DFT results

Au₆Si [R3̄] by HSE06 hybrid DFT -> formation energy 0.08 eV/atom
CaCl₆Ti [R3̄m] by WC (remark: doubtful: it relaxed to a cell whose proportions differ from the given one's by over 8%) -> formation energy -1.99 eV/atom
Lu₃OTi [P4/mmm], lattice parameters set to Gd₃TiO values by GGA-PBEsol (remark: doubtful) -> net magnetic moment 0.44 μB/atom
BiCu₃S₄ [P4̄3m] by MACE-MPA-0 (machine-learned potential) -> lowest optical phonon at the zone centre (negative if imaginary) 53.47 cm⁻¹